r²SCAN+D3(BJ) run on C10H8BrN3O2 [P21/m] (remark: doubtful) finished: conduction-band effective mass = 8.83 mₑ
HSE06 run on WTl3O3F3 [R3, No. 146] finished: conduction-band effective mass = 0.72 mₑ
r²SCAN+rVV10 run on Mg2TeCl2 [P-3m1, No. 164] finished: conduction-band effective mass = 0.40 mₑ
LDA run on AlAg2NaF6 [Fm-3m, No. 225], at 6 GPa finished: conduction-band effective mass = 0.42 mₑ
r²SCAN+rVV10 run on C6H10S2 [P21/c], -0.75% biaxial strain in the (001) plane (remark: doubtful) finished: conduction-band effective mass = 0.79 mₑ
AM05 run on Rb2LiAsF6 [Fm-3m], -3.6% uniaxial strain along [001] (remark: doubtful) finished: conduction-band effective mass = 1.46 mₑ
rVV10 run on MgZn2Cl6 [C2/m], -1.5% biaxial strain in the (001) plane finished: conduction-band effective mass = 0.40 mₑ
LDA run on Mg2Cu4SiGeS8 [Amm2, No. 38] finished: conduction-band effective mass = 0.26 mₑ
r²SCAN run on TiHf2SiO8 [P2/m, No. 10], at 6 GPa (remark: doubtful) finished: conduction-band effective mass = 1.38 mₑ
GGA-PBEsol run on PbMg5S4Se2 [P3m1] finished: conduction-band effective mass = 1.02 mₑ
HSE06+D3 run on alpha-CF4 [C2/c], at 4 GPa finished: conduction-band effective mass = 0.63 mₑ
vdW-DF2 run on SrNb2O6 [P-31m], -1.6% biaxial strain in the (0001) plane finished: conduction-band effective mass = 1.45 mₑ